r2SCANh predicts that BaCeTiN3 (P21/c) (remark: the magnetic order is undecided) has a magnetization M of 0.17 μB/atom.